DFT results

2D In2S3 monolayer of the α-In2Se3 structure type, uniform polarization reversal at fixed lattice, starting with the fourfold metal below and sixfold above, s is the path length over all atoms | r2SCAN+rVV10 (remark: not checked against measurements) | height of the middle anion above the metals' mean at s = 5.43 Å: -0.38 Å